DFT results

Formula	Symmetry	System	Theory	Result
Mn2 O8 V3	C2/m	at 600 K	r2SCAN+U	lattice thermal conductivity (a) 2.7 W/(m K); lattice thermal conductivity (b) 2.8 W/(m K); lattice thermal conductivity (c) 3.8 W/(m K)
Ba2FeO4	P21/c	at 300 K	r2SCAN+U	lattice thermal conductivity 1.1 W/(m K); isotopically pure lattice thermal conductivity 1.1 W/(m K); lattice thermal conductivity in 100 nm grains 1.0 W/(m K); lattice thermal diffusivity 0.56 mm²/s; isochoric heat capacity 2.05 MJ/(m³ K); heat capacity weighted anharmonic linewidth percent of frequency 5.1
O1 P3 Sr3 Ta1	Pnma	at 600 K	r2SCAN+rVV10	lattice thermal conductivity 2.1 W/(m K); isotopically pure lattice thermal conductivity 2.1 W/(m K); lattice thermal conductivity in 100 nm grains 1.4 W/(m K); lattice thermal diffusivity 1.4 mm²/s; isochoric heat capacity 1.54 MJ/(m³ K); heat capacity weighted anharmonic linewidth percent of frequency 4.0
Ca1 Mn1 Sn1	P4/nmm	at 600 K	r²SCAN	lattice thermal conductivity 2.1 W/(m K); isotopically pure lattice thermal conductivity 2.2 W/(m K); lattice thermal conductivity in 100 nm grains 1.6 W/(m K); lattice thermal diffusivity 1.3 mm²/s; isochoric heat capacity 1.63 MJ/(m³ K); heat capacity weighted anharmonic linewidth percent of frequency 2.2
N1 Na1 Sn1	P63mc	at 600 K	r2SCAN+rVV10	lattice thermal conductivity (a) 9.3 W/(m K); lattice thermal conductivity (b) 9.3 W/(m K); lattice thermal conductivity (c) 2.1 W/(m K)
Ca1 S5 Sr4	I4/mmm	at 600 K	r2SCAN+rVV10	lattice thermal conductivity 4.2 W/(m K); isotopically pure lattice thermal conductivity 4.2 W/(m K); lattice thermal conductivity in 100 nm grains 2.8 W/(m K); lattice thermal diffusivity 2.7 mm²/s; isochoric heat capacity 1.54 MJ/(m³ K); heat capacity weighted anharmonic linewidth percent of frequency 3.8
marcasite-type OsP2	Pnnm	at 300 K	r²SCAN	lattice thermal conductivity 39 W/(m K); isotopically pure lattice thermal conductivity 40 W/(m K); lattice thermal conductivity in 100 nm grains 17 W/(m K); lattice thermal diffusivity 17 mm²/s; isochoric heat capacity 2.32 MJ/(m³ K); heat capacity weighted anharmonic linewidth percent of frequency 0.51
Al1 Ni2 Sb1 Ti2	I-42d	at 600 K	r²SCAN	lattice thermal conductivity 6.2 W/(m K); isotopically pure lattice thermal conductivity 6.3 W/(m K); lattice thermal conductivity in 100 nm grains 4.2 W/(m K); lattice thermal diffusivity 2.5 mm²/s; isochoric heat capacity 2.48 MJ/(m³ K); heat capacity weighted anharmonic linewidth percent of frequency 1.1
Ba2 F2 Se2 Zn1	P-4m2	at 300 K	r²SCAN	lattice thermal conductivity (a) 4.1 W/(m K); lattice thermal conductivity (b) 4.1 W/(m K); lattice thermal conductivity (c) 2.4 W/(m K)
Ge2 K2 O6 Zn1	C2221	at 300 K	r²SCAN	lattice thermal conductivity 0.94 W/(m K); isotopically pure lattice thermal conductivity 0.95 W/(m K); lattice thermal conductivity in 100 nm grains 0.89 W/(m K); lattice thermal diffusivity 0.45 mm²/s; isochoric heat capacity 2.10 MJ/(m³ K); heat capacity weighted anharmonic linewidth percent of frequency 5.1
Ca1 Cd1 P2 Sr1	Cmc21	at 300 K	r2SCAN+rVV10	lattice thermal conductivity (a) 3.7 W/(m K); lattice thermal conductivity (b) 2.1 W/(m K); lattice thermal conductivity (c) 2.3 W/(m K)
Y3MgAlS7	P63	at 300 K	r²SCAN	lattice thermal conductivity (a) 1.6 W/(m K); lattice thermal conductivity (b) 1.6 W/(m K); lattice thermal conductivity (c) 2.7 W/(m K)